First-principles data

compound & symmetry & method & mass-specific isochoric heat capacity at 298 K [J/g·K] \\
\hline
AuYSe$_{2}$ & Pmn2$_{1}$, #31 & r²SCAN+rVV10 & 0.217 \\
Gd2MoO6 & C2/c & r²SCAN & 0.343 \\
Sr2BN2I & P21/m & r²SCAN & 0.348 \\
SrGeOSe$_{2}$ & P2$_{1}$2$_{1}$2$_{1}$, #19 & r²SCAN & 0.330 \\
BN & P$\bar{6}$m2, #187 & r²SCAN+rVV10 & 0.781 \\
K$_{2}$VO$_{6}$P & P2$_{1}$/c, #14 & r²SCAN & 0.700 \\
NaFeF3 & Cmcm & r²SCAN+U & 0.812 \\
olivine-type ErNaGeO$_{4}$ & - & r²SCAN & 0.413 \\